Computed values

Calculations on the (001) surface of Nd4SmN4 (space group C2/m) with r2SCAN meta-GGA yield a work function of 2.55 eV.

With r2SCAN meta-GGA, we obtain for a (210) slab of TaNb₆Sb (space group No. 200) a work function of 3.81 eV.

With r2SCAN meta-GGA, we obtain for the (10-10) surface of 2H-BaCoO3 (space group P63/mmc) a work function of 3.34 eV.

With r2SCAN meta-GGA, we obtain for the (11-3) surface of Ba2Rh2Pb (space group C2/c) a work function of 2.59 eV.